Computed values

Q: What does PET-MAD-S 1.6 (machine-learned potential) give for PbGeBi2 in R3m, #160 (remark: doubtful: it relaxed to a cell whose proportions differ from the given one's by over 8%)?
A: The energy of formation is 0.2 eV per atom.

Task: estimate the r²SCAN result for Zn2HfSnO6 in R3, #146 (remark: doubtful: it includes the strain energy of another functional's geometry).
Answer: energy of formation -2.3 eV per atom

Q: What does LDA give for Ta2Zr3MoC6 in P3m1, #156 (remark: doubtful: it includes the strain energy of another functional's geometry)?
A: The energy of formation is -0.7 eV per atom.

Task: estimate the PBE+U result for NaMn2TlF7 in Imm2, #44.
Answer: energy of formation -2.8 eV per atom